First-principles data

Compound	Space group	Case	Functional	Result
H6Na2O10SSe	P1, #1	Hg substituting for Na (site 1 of 2), 1 in 4	PBEsol+D3(BJ)	computed max. energy gap near E$_{F}$ 2.235 eV; computed energy gap between occupied and unoccupied states 0.133 eV
W$_{2}$Mo$_{3}$S$_{3}$Se$_{7}$	Cm, monoclinic	As on the S site (As$_\text{S}$) (site 3 of 3), 1-in-6 replacement	r²SCAN+D3(BJ)-ATM	computed max. energy gap near E$_{F}$ 0.835 eV; computed energy gap between occupied and unoccupied states 0.000 eV
Ge$_{3}$Si$_{5}$	Cm, monoclinic	neutral Ge antisite on the Si site (Ge$_\text{Si}$) (site 1 of 5), supercell size: 32 atoms	HSE06	computed max. energy gap near E$_{F}$ 1.130 eV; computed energy gap between occupied and unoccupied states 1.130 eV
spinel MnRh$_{2}$O$_{4}$	-	neutral Rh-site vacancy (V$_\text{Rh}$), supercell size: 28 atoms	r²SCANh	computed max. energy gap near E$_{F}$ 0.861 eV; computed energy gap between occupied and unoccupied states 0.000 eV
InAlAs$_{2}$	R3m, rhombohedral	neutral In-site vacancy (V$_\text{In}$) (site 1 of 2), supercell size: 32 atoms	PBE+D3	computed max. energy gap near E$_{F}$ 0.670 eV; computed energy gap between occupied and unoccupied states 0.000 eV
SiC$_{3}$	R3m, rhombohedral	-0.75% biaxial strain in the (0001) plane ({111} of the parent cubic lattice)	HSE06@PBE	computed max. energy gap near E$_{F}$ 2.287 eV; computed energy gap between occupied and unoccupied states 2.287 eV
GeSi$_{2}$	P-1, triclinic	neutral Ge antisite on the Si site (Ge$_\text{Si}$) (site 4 of 4), supercell size: 24 atoms	optB86b-vdW	computed max. energy gap near E$_{F}$ 0.502 eV; computed energy gap between occupied and unoccupied states 0.502 eV
TiHf2O6	C222	Ag substituting for Hf, 25% Ag	HSE03	computed max. energy gap near E$_{F}$ 2.502 eV; computed energy gap between occupied and unoccupied states 0.375 eV; total spin magnetic moment of the cell 1 Bohr magnetons; maximum site-projected spin moment 0.315 Bohr magnetons